Simulation summary

With r2SCAN+U, we obtain for monoclinic MgFe₂Mo₂O₈Cl₂ (C2/m) a Neel temperature of 31 K, a mean field temperature of 68 K, a Curie Weiss temperature of -68 K, a magnon bandwidth of 8.8 meV, a fastest magnon speed of 6.3 km/s and a slowest magnon speed of 1.5 km/s.
With r²SCAN, we obtain for K6Pb2O5 (P-1) an elastic constant (C45) of -2.7 GPa, an elastic constant (C46) of 0.8 GPa and an elastic constant (C56) of -0.6 GPa.
Calculations on orthorhombic Ca₃ZnP (Pnma) with r2SCAN+rVV10 shifted to the HSE06 gap yield a calculated onset above band gap of 0.08 eV, an onset of direct absorption at 10 per μm of 0.48 eV, a direct absorption at 589 nm of 32 per μm and an efficiency of an ideal solar cell 0.5 μm thick by direct absorption of 2.1 %.
With r²SCAN, we obtain for monoclinic Zr₂Cr₃Mn (C2/m) an elastic constant (C46) of -0.6 GPa.